{"compound": "Ga2AlPN2", "space_group": "No. 156", "method": "HSE", "density of electronic states g(E) within roughly 0.2 eV on either side of the Fermi level [states/eV per atom]": 0.036}
{"compound": "MgIr3", "space_group": "No. 44", "system": "pressurized to 3 GPa", "method": "SCAN", "density of electronic states g(E) within roughly 0.2 eV on either side of the Fermi level [states/eV per atom]": 0.398, "average band velocity magnitude at E_F [10⁵ m/s]": 6.109}
{"compound": "NbO-type WN", "system": "-2% (001) biaxial strain", "method": "LAK", "density of electronic states g(E) within roughly 0.2 eV on either side of the Fermi level [states/eV per atom]": 0.230, "energy difference ΔE with respect to the unstrained lattice [meV per atom]": 28.21, "⟨σ_∥⟩ (tension positive) [GPa]": -19.57}
{"compound": "Rh2ZnGa", "space_group": "No. 123", "method": "HSE12s", "density of electronic states g(E) within roughly 0.2 eV on either side of the Fermi level [states/eV per atom]": 0.215, "average band velocity magnitude at E_F [10⁵ m/s]": 9.168}
{"compound": "LaCo2Ga2B", "space_group": "No. 123", "system": "strained +1.12% in shear between [100] and [001]", "method": "r²SCAN", "density of electronic states g(E) within roughly 0.2 eV on either side of the Fermi level [states/eV per atom]": 0.406, "degree of spin polarisation around E_F [%]": 41.31, "maximum spin magnetic moment on a single atom [μ_B]": 0.916, "energy difference ΔE with respect to the unstrained lattice [meV per atom]": 0.524, "shear stress component [GPa]": 0.992}
{"compound": "NiCuIn4", "space_group": "No. 123", "system": "cell parameters taken from NiAuIn4", "method": "r²SCAN", "density of electronic states g(E) within roughly 0.2 eV on either side of the Fermi level [states/eV per atom]": 0.370}
{"compound": "ScHfRhZn", "space_group": "No. 99", "method": "LDA (VWN)", "remark": "doubtful", "density of electronic states g(E) within roughly 0.2 eV on either side of the Fermi level [states/eV per atom]": 0.848, "average band velocity magnitude at E_F [10⁵ m/s]": 2.888}
{"compound": "RhAsTe", "space_group": "No. 31", "method": "WC", "density of electronic states g(E) within roughly 0.2 eV on either side of the Fermi level [states/eV per atom]": 0.143}
{"compound": "Mg2Pd3Sb", "space_group": "No. 164", "system": "+2.4% (0001) biaxial strain", "method": "OFR2", "density of electronic states g(E) within roughly 0.2 eV on either side of the Fermi level [states/eV per atom]": 0.349, "⟨σ_∥⟩ (tension positive) [GPa]": 4.793}
{"compound": "TiV2RuN2", "space_group": "Imm2", "method": "MS-PBEl", "density of electronic states g(E) within roughly 0.2 eV on either side of the Fermi level [states/eV per atom]": 0.573}
{"compound": "beta-AuSe", "space_group": "No. 12", "system": "+1% [001] uniaxial strain", "method": "rev-vdW-DF2", "density of electronic states g(E) within roughly 0.2 eV on either side of the Fermi level [states/eV per atom]": 0.089}
{"compound": "LaSc3S4", "space_group": "Pm-3m", "system": "+1.5% biaxial strain in the (001) plane, other dimensions held", "method": "MS2", "density of electronic states g(E) within roughly 0.2 eV on either side of the Fermi level [states/eV per atom]": 0.593}
{"compound": "BaPd2Ge", "space_group": "No. 166", "method": "r²SCAN", "density of electronic states g(E) within roughly 0.2 eV on either side of the Fermi level [states/eV per atom]": 0.573, "polarization-averaged intraband plasma energy [eV]": 5.774, "bare in-plane plasma frequency ω_p,ab [eV]": 6.980, "ω_p ∥ c [eV]": 1.606, "product of resistivity and electron mean free path, averaged over directions [10⁻¹⁶ Ω m²]": 11.87, "ρ_0λ within the basal plane [10⁻¹⁶ Ω m²]": 8.180}
{"compound": "LiGeP2", "space_group": "No. 122", "method": "r²SCAN", "density of electronic states g(E) within roughly 0.2 eV on either side of the Fermi level [states/eV per atom]": 0.725}
{"compound": "Ba2AlSi3", "space_group": "Imm2", "method": "HSE", "density of electronic states g(E) within roughly 0.2 eV on either side of the Fermi level [states/eV per atom]": 0.430}
{"compound": "MgAu2Al", "space_group": "No. 8", "method": "LDA", "density of electronic states g(E) within roughly 0.2 eV on either side of the Fermi level [states/eV per atom]": 0.232, "average band velocity magnitude at E_F [10⁵ m/s]": 10.38}
{"compound": "AlNi2", "space_group": "No. 139", "method": "GGA-PBEsol", "density of electronic states g(E) within roughly 0.2 eV on either side of the Fermi level [states/eV per atom]": 0.637, "average band velocity magnitude at E_F [10⁵ m/s]": 3.765}
{"compound": "Nb3CN2", "space_group": "No. 189", "method": "WC", "density of electronic states g(E) within roughly 0.2 eV on either side of the Fermi level [states/eV per atom]": 0.440}
{"compound": "InZnAs2", "space_group": "No. 10", "method": "HSE", "density of electronic states g(E) within roughly 0.2 eV on either side of the Fermi level [states/eV per atom]": 0.318, "average band velocity magnitude at E_F [10⁵ m/s]": 8.817}
{"compound": "Nb3Co2Cu", "space_group": "No. 164", "system": "uniaxially strained by +2% along [11-20], zero transverse strain", "method": "GGA-PBEsol", "density of electronic states g(E) within roughly 0.2 eV on either side of the Fermi level [states/eV per atom]": 0.863, "energy difference ΔE with respect to the unstrained lattice [meV per atom]": 5.239, "uniaxial normal stress (compression negative) [GPa]": 5.802}
{"compound": "HfNb3C4", "space_group": "No. 221", "method": "WC", "density of electronic states g(E) within roughly 0.2 eV on either side of the Fermi level [states/eV per atom]": 0.322}
{"compound": "InScAu2Si2", "space_group": "No. 187", "method": "r²SCAN", "density of electronic states g(E) within roughly 0.2 eV on either side of the Fermi level [states/eV per atom]": 0.320}
{"compound": "Ta2WMo2", "space_group": "No. 107", "method": "r²SCAN", "density of electronic states g(E) within roughly 0.2 eV on either side of the Fermi level [states/eV per atom]": 0.502, "polarization-averaged intraband plasma energy [eV]": 6.947, "bare in-plane plasma frequency ω_p,ab [eV]": 7.283, "ω_p ∥ c [eV]": 6.220, "product of resistivity and electron mean free path, averaged over directions [10⁻¹⁶ Ω m²]": 8.329, "ρ_0λ within the basal plane [10⁻¹⁶ Ω m²]": 7.517}
{"compound": "TaMo", "space_group": "No. 12", "method": "HSE", "density of electronic states g(E) within roughly 0.2 eV on either side of the Fermi level [states/eV per atom]": 0.566}
{"compound": "MgRhCu2", "space_group": "No. 123", "method": "GGA-PBEsol", "density of electronic states g(E) within roughly 0.2 eV on either side of the Fermi level [states/eV per atom]": 0.544, "average band velocity magnitude at E_F [10⁵ m/s]": 4.554, "Hill shear modulus [GPa]": 57.43, "Young's modulus (Voigt–Reuss–Hill average) [GPa]": 152.1, "stiffness matrix element C11 [GPa]": 177.3, "stiffness matrix element C12 [GPa]": 127.6}
{"compound": "TaMoCo6", "space_group": "P-6m2", "system": "on the lattice of TaMoRh6", "method": "SCAN", "remark": "doubtful", "density of electronic states g(E) within roughly 0.2 eV on either side of the Fermi level [states/eV per atom]": 0.974, "degree of spin polarisation around E_F [%]": -13.22, "maximum spin magnetic moment on a single atom [μ_B]": 1.254}
{"compound": "GeSi6C", "space_group": "No. 160", "system": "pressurized to 15 GPa", "method": "LDA", "density of electronic states g(E) within roughly 0.2 eV on either side of the Fermi level [states/eV per atom]": 0.098}
{"compound": "CaAg4P2", "space_group": "Cmmm", "system": "at 2.5 GPa", "method": "LDA", "density of electronic states g(E) within roughly 0.2 eV on either side of the Fermi level [states/eV per atom]": 0.235}
{"compound": "Zr2S", "space_group": "P-3m1", "method": "WC", "density of electronic states g(E) within roughly 0.2 eV on either side of the Fermi level [states/eV per atom]": 0.445, "average band velocity magnitude at E_F [10⁵ m/s]": 3.458}
{"compound": "Mn2C", "space_group": "No. 58", "method": "r²SCAN", "density of electronic states g(E) within roughly 0.2 eV on either side of the Fermi level [states/eV per atom]": 0.444, "degree of spin polarisation around E_F [%]": -14.47, "maximum spin magnetic moment on a single atom [μ_B]": 2.681}
{"compound": "TiAgCu4", "space_group": "No. 216", "system": "strained +1.5% in shear between [001] and [110]", "method": "GGA-PBEsol", "density of electronic states g(E) within roughly 0.2 eV on either side of the Fermi level [states/eV per atom]": 0.692, "energy difference ΔE with respect to the unstrained lattice [meV per atom]": 0.739, "shear stress component [GPa]": 1.202}
{"compound": "α-Ti", "space_group": "No. 194", "system": "+0.5% [11-20] uniaxial strain", "method": "r²SCAN", "density of electronic states g(E) within roughly 0.2 eV on either side of the Fermi level [states/eV per atom]": 0.935, "average band velocity magnitude at E_F [10⁵ m/s]": 3.109, "energy difference ΔE with respect to the unstrained lattice [meV per atom]": 0.195, "uniaxial normal stress (compression negative) [GPa]": 0.715}